Computed values

crystal  system  functional  remark  result
oxygen vacancy in amorphous In–Ga–Zn–O (In:Ga:Zn = 1:1:2)  162-atom supercell, sample 4  HSE06 + transition-state theory with r2SCAN prefactors  a learned potential made the glass; not checked against measurements; corrected for the glass's own relaxation  log10 D (cm²/s) at 100 °C, E<sub>F</sub> at the CBM, with trapping in charge state 0 -18.3; log10 D (cm²/s) at 200 °C, E<sub>F</sub> at the CBM, with trapping in charge state 0 -14.8; log10 D (cm²/s) at 300 °C, E<sub>F</sub> at the CBM, with trapping in charge state 0 -12.5; log10 D (cm²/s) at 400 °C, E<sub>F</sub> at the CBM, with trapping in charge state 0 -10.8
hydrogen interstitial in low-density a-InGaZnO<sub>4</sub> with a density of 4.75 g cm⁻³  168-atom supercell, sample 1  HISS + transition-state theory with r2SCAN prefactors  a learned potential made the glass; the activation energy is too high, to judge by measurements  log10 of the defect diffusion coefficient in cm²/s for charge state +1 at 100 °C -16.4; log10 of the defect diffusion coefficient in cm²/s for charge state +1 at 200 °C -13.4; log10 of the defect diffusion coefficient in cm²/s for charge state +1 at 300 °C -11.4; log10 of the defect diffusion coefficient in cm²/s for charge state +1 at 400 °C -10.1
oxygen vacancy (V_O) in amorphous indium gallium oxide with In:Ga = 2:1  180-atom supercell, sample 3  HISS + transition-state theory with r2SCAN prefactors  a learned potential made the glass; not checked against measurements  log10 of the defect diffusion coefficient in cm²/s for charge state +2 at 100 °C -22.1; log10 of the defect diffusion coefficient in cm²/s for charge state +2 at 200 °C -17.4; log10 of the defect diffusion coefficient in cm²/s for charge state +2 at 300 °C -14.3; log10 of the defect diffusion coefficient in cm²/s for charge state +2 at 400 °C -12.1
oxygen vacancy (V_O) in amorphous indium gallium oxide with In:Ga = 1:5  180-atom supercell, sample 5  DD-PBE0 + transition-state theory with r2SCAN prefactors  a learned potential made the glass; not checked against measurements  log10 of the defect diffusion coefficient in cm²/s for charge state +2 at 100 °C -21.9; log10 of the defect diffusion coefficient in cm²/s for charge state +2 at 200 °C -17.4; log10 of the defect diffusion coefficient in cm²/s for charge state +2 at 300 °C -14.5; log10 of the defect diffusion coefficient in cm²/s for charge state +2 at 400 °C -12.6